Simulation summary

r²SCAN predicts that orthorhombic RaSrNi<sub>2</sub>Si<sub>2</sub> (010) (Pcca) (without spin polarization) has an E<sub>vac</sub> − E<sub>F</sub> of 1.69 eV.
r2SCAN+rVV10 predicts that the (111) surface of Zr2ReTc (Fm-3m) has an E<sub>vac</sub> − E<sub>F</sub> of 3.88 eV.
r²SCAN predicts that B2 lanthanum monosulfide (221) has an E<sub>vac</sub> − E<sub>F</sub> of 2.38 eV. Measurements on LaS (phase not stated) find a work function of 3.73 eV (1500 K, thermionic emission).
r²SCAN predicts that the (0001) surface of CsLi3Pt6 (P-62m) has an E<sub>vac</sub> − E<sub>F</sub> of 1.04 eV.
GGA-PBE predicts that the (0001) surface of BaLa2Au3Ge3 (P-6m2) has an E<sub>vac</sub> − E<sub>F</sub> of 1.65 eV.
r²SCAN predicts that the (110) surface of Lu2OsIr (Fm-3m) has an E<sub>vac</sub> − E<sub>F</sub> of 4.05 eV.
r²SCAN predicts that tetragonal ErPt<sub>2</sub>Si<sub>2</sub> (103) (I4/mmm) has an E<sub>vac</sub> − E<sub>F</sub> of 4.46 eV.
r2SCAN+rVV10 gives tetragonal ZrIn<sub>3</sub> (110) (I4/mmm) an E<sub>vac</sub> − E<sub>F</sub> of 4.10 eV.